Crystal; Symmetry; Case; experimental value; Method; Result
LiHgC12; P6/mmm; -; -; DFT (PBE); "lattice parameter along the a axis 4.297 Å; density ρ 3.011 g cm⁻³; average nearest-neighbour interatomic distance 1.705 Å"
GeSb2Se2Te2; Imm2; at 2 GPa; -; r2SCAN meta-GGA; "lattice parameter along the a axis 5.733 Å; b-axis length 5.949 Å; lattice constant c 11.75 Å; density ρ 6.042 g cm⁻³; average nearest-neighbour interatomic distance 2.686 Å"
Ge5SiN8; Pm; -; -; DFT (PBE); "lattice parameter along the a axis 8.034 Å; b-axis length 3.078 Å; lattice constant c 8.049 Å; density ρ 4.843 g cm⁻³; average nearest-neighbour interatomic distance 1.819 Å; β angle of the conventional unit cell 119.9 °"
MoReS3Te; P3m1; -; -; PBE+D3(BJ); "lattice parameter along the a axis 3.286 Å; lattice constant c 12.21 Å; density ρ 7.354 g cm⁻³; average nearest-neighbour interatomic distance 2.451 Å; shortest bond length from Mo to its first coordination sphere 2.409 Å; longest Mo bond length in the first coordination shell 2.709 Å"
CrHf4NbN6; P-3m1; +2.4% uniaxial strain along [0001]; -; DFT (PBEsol); "lattice parameter along the a axis 3.126 Å; lattice constant c 15.28 Å; density ρ 12.11 g cm⁻³; average nearest-neighbour interatomic distance 2.191 Å; shortest bond length from Nb to its first coordination sphere 2.234 Å; longest Nb bond length in the first coordination shell 2.234 Å"
Ba3Mg2Bi3; P-4m2; at 1.5 GPa; -; DFT (PBE); "lattice parameter along the a axis 4.888 Å; lattice constant c 12.56 Å; density ρ 6.016 g cm⁻³; average nearest-neighbour interatomic distance 3.443 Å; shortest bond length from Ba to its first coordination sphere 3.316 Å; longest Ba bond length in the first coordination shell 3.687 Å"
LaPd2; P6/mmm; -1% biaxial strain parallel to (0001); -; DFT (PBEsol); "lattice parameter along the a axis 4.439 Å; lattice constant c 3.801 Å; density ρ 9.008 g cm⁻³; average nearest-neighbour interatomic distance 2.772 Å; shortest bond length from La to its first coordination sphere 3.190 Å; longest La bond length in the first coordination shell 3.190 Å"
ordered InSe0.75S0.25; R3m; -; -; PBE+D3(BJ); "lattice parameter along the a axis 4.000 Å; lattice constant c 49.42 Å; density ρ 5.299 g cm⁻³; average nearest-neighbour interatomic distance 2.630 Å"
Ca7Fe4Pb13; P4/m; -; -; DFT (PBE); "lattice parameter along the a axis 11.81 Å; lattice constant c 4.799 Å"
In6N5P; P3m1; -; -; r2SCAN meta-GGA; "lattice parameter along the a axis 3.633 Å; lattice constant c 17.91 Å; density ρ 6.407 g cm⁻³; average nearest-neighbour interatomic distance 2.197 Å; shortest bond length from P to its first coordination sphere 2.440 Å; longest P bond length in the first coordination shell 2.572 Å"
Mg2NiV2O8; Cmce; -; -; PBE+U; "lattice parameter along the a axis 6.075 Å; b-axis length 11.61 Å; lattice constant c 8.378 Å"
LaYS3; P3m1; [0001] axis strained uniaxially by +3.6%; -; DFT (PBE); "lattice parameter along the a axis 4.473 Å; lattice constant c 7.367 Å; density ρ 4.214 g cm⁻³; average nearest-neighbour interatomic distance 2.803 Å; shortest bond length from S to its first coordination sphere 2.671 Å; longest S bond length in the first coordination shell 3.784 Å"
ordered In0.75Ga0.25As0.5Sb0.5; Cm; +2.4% biaxial strain parallel to (010); -; r2SCAN meta-GGA; "lattice parameter along the a axis 14.94 Å; b-axis length 4.340 Å; lattice constant c 7.830 Å; density ρ 5.363 g cm⁻³; average nearest-neighbour interatomic distance 2.637 Å; shortest bond length from In to its first coordination sphere 2.673 Å"
BaCo2CN; Fmmm; +1.5% biaxial strain in the (001) plane; -; DFT (PBEsol); "lattice parameter along the a axis 8.672 Å; b-axis length 8.723 Å; lattice constant c 8.934 Å; density ρ 5.527 g cm⁻³; average nearest-neighbour interatomic distance 2.073 Å; shortest bond length from Ba to its first coordination sphere 3.205 Å"
CuAu-ordered GaAs0.5P0.5; -; +2% biaxial strain parallel to (001); -; DFT (PBE); "lattice parameter along the a axis 4.056 Å; lattice constant c 5.529 Å; density ρ 4.479 g cm⁻³; average nearest-neighbour interatomic distance 2.440 Å; shortest bond length from As to its first coordination sphere 2.483 Å; longest As bond length in the first coordination shell 2.483 Å"
dhcp Cu; -; -; Cu (cubic, Fm-3m): density 8.96 g/cm³ (298 K); r2SCAN meta-GGA; "lattice parameter along the a axis 2.526 Å; lattice constant c 8.312 Å; density ρ 9.193 g cm⁻³; average nearest-neighbour interatomic distance 2.526 Å; shortest interatomic distance involving Cu 2.526 Å"